DFT results

1. Nb4Ir (I4/m): hybrid DFT (HSE06) lowest q = 0 optical phonon frequency ν_opt (minus sign if imaginary) 113.7 cm⁻¹
2. CdCuOS (P4/nmm): hybrid DFT (HSE06) (remark: doubtful: it relaxed to a cell whose proportions differ from the given one's by over 8%) lowest q = 0 optical phonon frequency ν_opt (minus sign if imaginary) 15.95 cm⁻¹
3. α-magnesium sesquicarbide, shear strain of +4.5% between the [001] and [010] directions: DFT (r2SCAN) lowest q = 0 optical phonon frequency ν_opt (minus sign if imaginary) 111.2 cm⁻¹, mean clamped-ion dielectric constant 5.165, long-wavelength refractive index n∞ averaged over polarisation directions 2.273
4. Cu2ZnCl4 (P-42m), on the lattice of Cu2ZnBr4: hybrid DFT (HSE06) lowest q = 0 optical phonon frequency ν_opt (minus sign if imaginary) 33.21 cm⁻¹
5. B1 indium nitride, -2.4% biaxial strain parallel to (110): DFT (r2SCAN) lowest q = 0 optical phonon frequency ν_opt (minus sign if imaginary) 286.0 cm⁻¹
6. HgMnPd (P4/nmm): SevenNet-l3i5 (machine-learned potential) (remark: not the ground state; doubtful: it relaxed to a cell whose proportions differ from the given one's by over 8%) lowest q = 0 optical phonon frequency ν_opt (minus sign if imaginary) 44.26 cm⁻¹
7. CdBe3S2Te2 (Pm): hybrid DFT (HSE06) lowest q = 0 optical phonon frequency ν_opt (minus sign if imaginary) 60.05 cm⁻¹
8. GaAlB2As4 (Amm2): PET-OMAD-S (machine-learned potential) lowest q = 0 optical phonon frequency ν_opt (minus sign if imaginary) 72.18 cm⁻¹, average κL at 300 K 48.17 W/(m K), lattice thermal conductivity (κxx + κyy + κzz)/3 at 300 K with one isotope per element 49.64 W/(m K)
9. KAuSe2 (P4/mbm), -2% biaxial strain parallel to (100): DFT (PBEsol) lowest q = 0 optical phonon frequency ν_opt (minus sign if imaginary) 21.87 cm⁻¹
10. Cd2Cu (P4/mmm): MACE-MPA-0 (machine-learned potential) lowest q = 0 optical phonon frequency ν_opt (minus sign if imaginary) 40.10 cm⁻¹
11. Ba2Zn3Ga (Pmm2): DFT (r2SCAN) (remark: doubtful: it relaxed to a cell whose proportions differ from the given one's by over 8%) lowest q = 0 optical phonon frequency ν_opt (minus sign if imaginary) 49.46 cm⁻¹
12. TiAuZnGa (Pmmm): PET-OMat-S (machine-learned potential) lowest q = 0 optical phonon frequency ν_opt (minus sign if imaginary) 79.87 cm⁻¹
13. 1T-niobium ditelluride (P-3m1), 1 GPa: HSE06+D3(BJ) lowest q = 0 optical phonon frequency ν_opt (minus sign if imaginary) 124.4 cm⁻¹
14. ScAlSe2O6F2 (Pm): SevenNet-0 (machine-learned potential) lowest q = 0 optical phonon frequency ν_opt (minus sign if imaginary) 42.82 cm⁻¹
15. Rb4RuO4 (C2/m): hybrid DFT (HSE06) lowest q = 0 optical phonon frequency ν_opt (minus sign if imaginary) 71.38 cm⁻¹
16. Be2Cd2ZnHgS6 (Cm): DFT (PBEsol) lowest q = 0 optical phonon frequency ν_opt (minus sign if imaginary) 27.24 cm⁻¹
17. CaAg5Ga (I-4m2): PET-OMAD-S (machine-learned potential) lowest q = 0 optical phonon frequency ν_opt (minus sign if imaginary) 44.27 cm⁻¹
18. Cs2KCo3Se6 (C2/m), -1.2% biaxial strain in the (100) plane: MACE-MPA-0 (machine-learned potential) lowest q = 0 optical phonon frequency ν_opt (minus sign if imaginary) 49.74 cm⁻¹
19. Mg2Si (magnesium silicide) (Fm-3m), +1.5% biaxial strain parallel to (110): DFT (r2SCAN) lowest q = 0 optical phonon frequency ν_opt (minus sign if imaginary) 250.3 cm⁻¹
20. MgHg3Se4 (I-42m): PET-MAD-S 1.6+D3(BJ) (machine-learned potential) lowest q = 0 optical phonon frequency ν_opt (minus sign if imaginary) 18.44 cm⁻¹
21. Mg2Au3Sb (P-3m1): DFT (PBEsol) lowest q = 0 optical phonon frequency ν_opt (minus sign if imaginary) 40.38 cm⁻¹
22. ScCuSi (P63/mmc): DFT (PBEsol) lowest q = 0 optical phonon frequency ν_opt (minus sign if imaginary) -165.5 cm⁻¹
23. Ga5PAs3Sb (R3m): DFT (r2SCAN) lowest q = 0 optical phonon frequency ν_opt (minus sign if imaginary) 40.62 cm⁻¹, average κL at 300 K 22.92 W/(m K), κph(300 K) perpendicular to the c axis 26.53 W/(m K), lattice thermal conductivity (κxx + κyy + κzz)/3 at 300 K with one isotope per element 23.44 W/(m K)
24. CaGa2P2O7 (R32): DFT (PBEsol) lowest q = 0 optical phonon frequency ν_opt (minus sign if imaginary) 11.85 cm⁻¹, mean clamped-ion dielectric constant 3.228, long-wavelength refractive index n∞ averaged over polarisation directions 1.797, Δn (ne − no) -0.078